crystal	space group	method	cell volume per atom [Å3/atom]
Ag₃SCl	No. 146	r²SCAN+rVV10	21.1